GaN (P6₃mc), P_N at a perfect a-type screw dislocation in the basal plane, Burgers vector 1/3⟨11-20⟩, line along ⟨11-20⟩, core structure: shuffle set, in the middle of a six-membered ring, one defect per 12.7 Å of line / HSE06 on r2SCAN geometries (remark: the same calculation in r2SCAN missed its lab check in Si) / defect–dislocation binding energy at E_F = E_V + 0.16 eV, positive for attraction 3.37 eV / defect–dislocation binding energy at E_F = E_V + 2.98 eV, positive for attraction 1.11 eV
SiC (F-43m), Nb_Si substitutional defect in the Si core of a pure-edge Lomer dislocation, Burgers vector 1/2⟨110⟩, line along ⟨110⟩, glide plane (001), core structure: 5/7 ring, one defect per 12.3 Å of line / r²SCAN (remark: this method missed its lab check in Si; the crystal between the cell's cores is strongly sheared) / binding energy to the dislocation in charge state +1 (positive = attractive) 1.51 eV